Computed values

Within GFN1-xTB (tight binding), a sheet of B₂PN (+3% equibiaxial in-plane strain) is found to have a calculated smallest direct gap of 1.665 eV.

Within PBE+U, TiVO4 [P-421m] (+1.5% biaxial strain in the (001) plane) is found to have a largest local spin magnetic moment μ_spin of 0.998 Bohr magnetons.

Within PBE, CrPdCuAs [I4₁/amd, tetragonal] is found to have a total magnetic moment per atom of 0.69 μB/atom.

Zn₂GeS₃ [P3m1, trigonal] was studied in LDA, where its cell volume per atom equals 20.9 Å³/atom.

Within HSE06@PBE, ZrSnPtSe₆ [R3, rhombohedral] (biaxially strained by -1.6% in the (0001) plane) is found to have a calculated band-gap energy of 1.28 eV.

Within PBEsol, Mg3ZnS4 [P-6m2] is found to have a ρ of 2.713 g/cm³, a mean NN distance of 2.437 Å, an a of 4.220 Å, a unit cell dimension c of 10.57 Å and a mean bond length between the S site and its 5 nearest neighbours of 2.520 Å.

Within HSE06, ScInGaN₃ [P3m1, trigonal] (under biaxial strain of -2.4% in the (101̄0) plane, other dimensions fixed) is found to have a calculated band-gap energy of 2.95 eV.

Within PBEsol, 15R-silicon carbide is found to have a calculated smallest direct gap of 3.140 eV. Experiment gives SiC (3C, F-43m) a smallest direct gap of 6.0 eV (298 K).

Al₄PN₃ [P4̄3m, cubic] was studied in PBEsol, where its cell volume per atom equals 12.6 Å³/atom.

Within PBE, RuFe3Si4 [R3] is found to have a cell volume per atom of 11.6 Å³/atom.

Within GFN1-xTB (tight binding), GaAlP2 [R3m] is found to have a minimum optical phonon frequency ω_min at the Γ point (imaginary modes negative) of 66.33 cm^-1.

Hf₅S₆Se₄ [P3m1, trigonal] (biaxially strained by -1% in the (0001) plane) was studied in PBE+D3(BJ), where its cell volume per atom equals 22.2 Å³/atom.